Computed values

Crystal  Space group  Functional  Result
gadolinium digermanate (Gd2Ge2O7)  P1  r²SCAN  elastic stiffness constant C24 -19.8 GPa; elastic stiffness constant C25 -9.0 GPa; elastic stiffness constant C26 -2.8 GPa; elastic stiffness constant C34 16.3 GPa; elastic stiffness constant C35 2.0 GPa; elastic stiffness constant C36 -2.7 GPa
LaV2Ge2  I4/mmm  r²SCAN  real part of the dielectric function at 633 nm 7.1; imaginary part of the dielectric function at 633 nm 19
CaCo2In3  Cmcm  r²SCAN  shortest Co–In bond length 2.67 angstrom; shortest Ca–Co bond length 3.12 angstrom
chromium(III) vanadate (CrVO4)  Pmn21  r²SCAN+U  average electron effective mass 3.50 m_e
CoIr3  I4/mmm  r²SCAN  CIELAB lightness 88; redness (a*) -1; b* value -1; CIELAB chroma C* 1
VIrPtZn  P4mm  r²SCAN  mean Bader basin volume V_Bader of V 8.9 Å^3; mean Bader basin volume V_Bader of Ir 18.0 Å^3; mean Bader basin volume V_Bader of Pt 18.6 Å^3; mean Bader basin volume V_Bader of Zn 10.5 Å^3
Hf2Pd2Zn3  C2/m  r²SCAN  elastic stiffness constant C44 79.1 GPa; elastic stiffness constant C55 60.4 GPa; elastic stiffness constant C66 51.3 GPa; elastic stiffness constant C15 -8.6 GPa; elastic stiffness constant C25 2.0 GPa; elastic stiffness constant C35 16.1 GPa
BaCaPuO6  P-31c  r²SCAN shifted to the HSE06 gap  refractive index extrapolated to infinite wavelength 2.04; high-frequency dielectric constant ε_∞ 4.15; refractive index at 589 nm 2.15; long-wavelength Δn 0.070; Δn(589 nm) 0.077; direct absorption onset at α = 1 μm⁻¹ 2.50 eV